DFT results

diamond-cubic Ge, As substitutional complexed with an O interstitial (As_Ge–O_i), at the measured lattice, charge +1
functional: r2SCAN
Bader charge of Ge (one atom 3.7 Å from the defect's centre, the lower in value of 2 sorts there): 0.02 e
Bader charge of Ge (one atom 3.7 Å from the defect's centre, the higher in value of 2 sorts there): 0.11 e
Bader charge of Ge (one atom 3.9 Å from the defect's centre): 0.02 e
Bader charge of Ge (one atom 4.0 Å from the defect's centre): -0.01 e
Bader charge of Ge (one atom 4.3 Å from the defect's centre): 0.00 e
Bader charge of Ge (one atom 4.7 Å from the defect's centre): 0.00 e